{"compound": "amorphous InGaZnO4", "system": "O vacancy holding two H (charge +1; as two H on metals; the missing O was bonded to 2 In, 1 Ga and 1 Zn; nearest metals Ga at 2.1 Å, In at 2.2 Å, Zn at 2.3 Å, In at 2.5 Å and Zn at 3.2 Å)", "method": "HSE06 hybrid DFT", "remark": "not checked against measurements; a learned potential made the glass; the structure isn't a minimum in HSE06", "Eq − ½(E_(q−1) + E_(q+1)) (> 0: charge state q never stable) [eV]": 2.48}